DFT results

crystal; symmetry; case; theory; remark; lowest of the three principal elastic dipole components, charge +1, Fermi level pinned to the VBM (positive = lattice dilation) [eV]; intermediate principal value of the elastic dipole tensor (positive = expansive) for charge state +1, Fermi level at the VBM [eV]; maximum eigenvalue of the elastic dipole tensor P_ij for q = +1 and E_F = E_VBM (positive = expansive) [eV]
3C-SiC; F-43m; C on Si's site next to O on C's site, in its lowest form at each charge; HSE06; not checked against measurements; -21.4; -21.4; 6.8